Simulation summary

Q: What does DD-PBE0 on HSE06 geometries give for Pt on Ti's site in rutile TiO2 (space group P42/mnm) (charge -1, spin 1/2, about D2h symmetry, nucleus: Pt with 6 O at 2.02 to 2.08 Å, part of the defect and with the most spin) (remark: transition-metal guests' couplings missed their lab check; the orbital term is left out, and may be large)?
A: The axial ¹⁹⁵Pt hyperfine coupling b (A∥ = a + 2b) is 172 MHz.

Q: What does DD-PBE0 on HSE06 geometries give for Pt_Si–S_Si in diamond cubic elemental silicon (charge +1, spin 1/2, about C1 symmetry, nucleus: Pt with 3 Si at 2.33 to 2.35 Å and 1 S at 2.45 Å, part of the defect and with the most spin) (remark: transition-metal guests' couplings missed their lab check; the orbital term is left out, and may be large)?
A: The axial ¹⁹⁵Pt hyperfine coupling b (A∥ = a + 2b) is 262 MHz.